Within optB86b-vdW on r2SCAN geometries, RhSi (space group Pnma) is found to have an enthalpy of formation of -0.78 eV/atom. Experimentally, RhSi (P213) has a formation enthalpy of -122.17 kJ/mol.